Calculated properties

| compound | space group | case | theory | remark | result |
|---|---|---|---|---|---|
| MgCdZnO3 | R3m | - | DFT (r2SCAN) | - | theoretical direct band gap 1.039 eV |
| AuNaRbAs | #40 | - | r2SCAN+D4 | without LO-TO splitting | maximum zone-center phonon frequency (no LO-TO splitting) 217 cm-1 |
| ZnCu2CdO4 | #111 | - | MACE-MPA-0 (machine-learned potential) | - | B0 92 GPa |
| Ga4InP5 | #160 | - | PET-OMat-S (machine-learned potential) | - | B0 71 GPa |
| ZnHgCdBeS4 | #6 | - | GW (G₀W₀@r2SCAN) | - | theoretical direct band gap 2.499 eV |
| InBiS3 | #148 | - | DFT-PBEsol | - | electron effective mass 0.26 mₑ |
| Ba2GeS4 | #40 | - | DD-r2SCANH | - | theoretical band gap Eg 4.49 eV |
| Ga3AlO4F4 | #187 | - | DFT-PBEsol | - | harmonic mean of the directional hole effective masses 2.308 mₑ; Voigt–Reuss–Hill shear modulus 65.62 GPa; polycrystalline Young's modulus (Hill) 173.3 GPa; elastic modulus C11 265.3 GPa; elastic modulus C12 173.2 GPa; elastic modulus C13 41.08 GPa |
| Rb3Cs5Te4 | #6 | - | DFT (r2SCAN) | - | enthalpy of formation -1.23 eV per atom |
| Rb3ClI2 | #164 | at the lattice parameters of Cs3ClI2 | hybrid DFT (HSE06) | - | theoretical direct band gap 4.495 eV |
| CuVTi2 | #131 | - | hybrid DFT (HSE06) | without LO-TO splitting | maximum zone-center phonon frequency (no LO-TO splitting) 359 cm-1 |
| rutile SnO2 | - | under uniaxial strain of -4.5% in the [110] direction, other dimensions fixed | PET-OMAD-S (machine-learned potential) | - | strain energy per atom 32.46 meV per atom; uniaxial normal stress (compression negative) -20.22 GPa |
| ZnPbSeTe | #156 | - | hybrid DFT (HSE06) | - | theoretical direct band gap 0.998 eV; harmonic mean of the directional hole effective masses 0.328 mₑ |
| CuZnSc4Mg4 | #65 | - | r2SCAN+rVV10 | - | theoretical band gap Eg 0.00 eV |
| AgMgCl3 | #162 | (11-20) in-plane biaxial strain of +2.4%, no out-of-plane cell relaxation | DFT (r2SCAN) | - | frequency of the lowest Γ-point optical mode (negative values denote imaginary frequencies) 28.25 cm-1; mean electronic dielectric constant ε∞ 3.105; isotropically averaged refractive index n(λ → ∞) 1.762 |
| PbSr3S4 | #123 | - | DFT-PBEsol | - | V/N 26.4 Å³ per atom |